DFT results

r²SCAN gives the (111) face of nickel cobalt sulfide (Fd-3m) (terminated by Ni over 3 S) an E_vac − E_F of 5.50 eV.
r2SCAN with HSE06 band edges gives a nitrogen substitutional on oxygen in Ba4 Na1 O12 Sb3 (Im-3m) (Wyckoff position 12d at (0.25, 0, 0.5)) a transition level ε(0/+) measured from the VBM of 1.30 eV, a transition level ε(0/+) measured down from the CBM of 2.28 eV, a transition level ε(−/0) measured from the VBM of 2.00 eV and a transition level ε(−/0) measured down from the CBM of 1.58 eV.
CCSD(T) embedded in RPA+ gives F migration by the interstitial mechanism in SiGe (ordered zinc-blende, charge +1) (remark: At the lowest form or the saddle a carrier is only weakly bound, and spreads over much of the supercell; The program warned of gap_may_close; The region's orbitals weren't clearly set apart from the rest in both structures, so the two regions may not be alike; The program warned of embedding_orbital_count_uncertain and gap_may_close; not checked against measurements) a migration energy E_m for 3D transport of 1.39 eV.
r2SCAN+rVV10 gives the (112) face of stannite Cu2HgGeTe4 (I-42m) (terminated by 2 Te over Te) an E_vac − E_F of 5.63 eV.
HSE06 predicts that interstitial barium in Ba3 Hf2 O7 (I4/mmm) (remark: further charges may be stable) has a transition level ε(+/2+) measured from the VBM of 4.61 eV, a transition level ε(+/2+) measured down from the CBM of 0.58 eV, a transition level ε(0/+) measured from the VBM of 4.75 eV and a transition level ε(0/+) measured down from the CBM of 0.44 eV.
r2SCAN with HSE06 band edges gives a hydrogen interstitial in Be1 Cu2 S4 Si1 (I-42m) (in the growth regime where the defect forms most readily) an E_form at the VBM (q = +1) of 1.16 eV, an E_form at the VBM (q = 0) of 3.18 eV and an E_form at the VBM (q = -1) of 3.24 eV.
r²SCAN predicts that the (0001) surface of La2Ni3Ru (R-3m) (ending in La over 3 Ni) has an E_vac − E_F of 2.27 eV.
r2SCAN+rVV10 predicts that the (021) face of Te5 Ti1 (Cmcm) (terminated by half a layer of Te over half a layer of Te and Te) has an outward displacement of the outermost Te atoms relative to the slab centre of -0.24 angstrom.